1. GaAs(110) surface carrying 13.3 adsorbed chlorine atoms per nm², with no adsorbates beforehand, reaction Cl(g) → Cl(surface), 1.35 nm² slab cell: RPBE//r2SCAN+rVV10 (remark: r2SCAN+rVV10 missed its lab check on metals; a rebuilt layer, which a real surface needn't reach) average ΔE of reaction over the coverage range from zero to the present coverage -2.55 eV
2. Br adsorbed on clean Al(100), coverage 9.4 nm⁻², reaction Br(g) → Br(surface), 1.27 nm² slab cell: r2SCAN+rVV10 (remark: this method missed its lab check; a rebuilt layer, which a real surface needn't reach) average ΔE of reaction over the coverage range from zero to the present coverage -3.15 eV
3. α-quartz SiO2(0001) carrying 9.7 F/nm², where 2.8 O/nm² were each replaced by 2 F, reaction O(surface) + F2(g) → 2 F(surface) + 1/2 O2(g), 1.44 nm² slab cell: HSE06//r2SCAN+rVV10 (remark: not checked against measurements) average ΔE of reaction over the coverage range from zero to the present coverage -3.88 eV
4. initially bare ZrN(100), after adsorbing 9.5 H per nm², reaction 1/2 H2(g) → H(surface), 0.84 nm² cell: r2SCAN+rVV10 (remark: not checked against measurements) average ΔE of reaction over the coverage range from zero to the present coverage -0.15 eV, mean energy of reaction for raising the coverage from 7.2 per nm² to this value -0.22 eV
5. tetragonal SrTiO3(001) (TiO2 termination), clean at the outset, after O→F exchange of 0.8 O per nm² with 2 F per O removed, reaction O(surface) + F2(g) → 2 F(surface) + 1/2 O2(g), 1.21 nm² slab cell: rev-vdW-DF2//r2SCAN+rVV10 (remark: not checked against measurements) average ΔE of reaction over the coverage range from zero to the present coverage -5.35 eV
6. rearranged form of bare monoclinic ZrO2(001), after replacing 0.9 O per nm² by S, reaction O(surface) + H2S(g) → S(surface) + H2O(g), 1.07 nm² cell: rev-vdW-DF2//r2SCAN+rVV10 (remark: not checked against measurements) average ΔE of reaction over the coverage range from zero to the present coverage -0.26 eV
7. initially bare InP(110), after adsorbing 12.2 I per nm², reaction HI(g) → I(surface) + 1/2 H2(g), 1.47 nm² cell: RPBE//r2SCAN+rVV10 (remark: r2SCAN+rVV10 missed its lab check on metals; a lower structure may exist; a rebuilt layer, which a real surface needn't reach) average ΔE of reaction over the coverage range from zero to the present coverage -0.40 eV
8. F adsorbed on clean Rh(111), coverage 12.1 nm⁻², reaction HF(g) → F(surface) + 1/2 H2(g), 0.75 nm² slab cell: rev-vdW-DF2//r2SCAN+rVV10 (remark: r2SCAN+rVV10 missed its lab check; a rebuilt layer, which a real surface needn't reach; r2SCAN+rVV10's magnetism here may be an artefact) average ΔE of reaction over the coverage range from zero to the present coverage 0.40 eV
9. fluorinated anatase-phase TiO2(101) with 5.2 and 5.2 nm⁻² of terminal and bridging F respectively, after replacing 5.2 nm⁻² O by 2 F each, reaction O(surface) + 2 HF(g) → 2 F(surface) + H2O(g), 1.16 nm² slab cell: r2SCAN+rVV10 (remark: not checked against measurements; a rebuilt layer, which a real surface needn't reach) average ΔE of reaction over the coverage range from zero to the present coverage -0.89 eV, mean energy of reaction for raising the coverage from 3.4 per nm² to this value -1.03 eV
10. initially bare W(110), after adsorbing 14.2 S per nm², reaction H2S(g) → S(surface) + H2(g), 0.85 nm² cell: rev-vdW-DF2//r2SCAN+rVV10 (remark: r2SCAN+rVV10 missed its lab check; a rebuilt layer, which a real surface needn't reach) average ΔE of reaction over the coverage range from zero to the present coverage -1.77 eV
11. 7.5 Br/nm² adsorbed on the initially bare 4H-SiC (11-20) surface, reaction Br(g) → Br(surface), 1.07 nm² slab cell: HSE06//r2SCAN+rVV10 (remark: r2SCAN+rVV10 missed its lab check on metals) average ΔE of reaction over the coverage range from zero to the present coverage -2.65 eV
12. HfN(100) surface carrying 9.8 adsorbed fluorine atoms per nm², with no adsorbates beforehand, reaction HF(g) → F(surface) + 1/2 H2(g), 0.81 nm² slab cell: RPBE//r2SCAN+rVV10 (remark: not checked against measurements; a rebuilt layer, which a real surface needn't reach; r2SCAN+rVV10's magnetism here may be an artefact) average ΔE of reaction over the coverage range from zero to the present coverage -1.99 eV
13. initially bare Ir(100), after adsorbing 6.8 I per nm², reaction HI(g) → I(surface) + 1/2 H2(g), 1.18 nm² cell: rev-vdW-DF2//r2SCAN+rVV10 (remark: r2SCAN+rVV10 missed its lab check) average ΔE of reaction over the coverage range from zero to the present coverage -1.87 eV
14. initially bare Au(100), after adsorbing 17.8 Cl per nm², reaction Cl(g) → Cl(surface), 1.34 nm² cell: r2SCAN+rVV10 (remark: this method missed its lab check; a lower structure may exist; a rebuilt layer, which a real surface needn't reach) average ΔE of reaction over the coverage range from zero to the present coverage -2.13 eV
15. initially bare Ru(10-10), after adsorbing 6.5 F per nm², reaction F(g) → F(surface), 0.92 nm² cell: RPBE//r2SCAN+rVV10 (remark: r2SCAN+rVV10 missed its lab check; its electronic state is in doubt; r2SCAN+rVV10's magnetism here may be an artefact) average ΔE of reaction over the coverage range from zero to the present coverage -3.90 eV
16. one-OH-one-H-per-dimer Ge(100)-(2×1) with all OH on the same side of the row, after 1.6 nm⁻² of the OH is displaced by Cl, reaction OH(surface) + HCl(g) → Cl(surface) + H2O(g), 1.28 nm² slab cell: RPA@PBEsol//r2SCAN+rVV10 (remark: r2SCAN+rVV10 missed its lab check on metals) average ΔE of reaction over the coverage range from zero to the present coverage -0.60 eV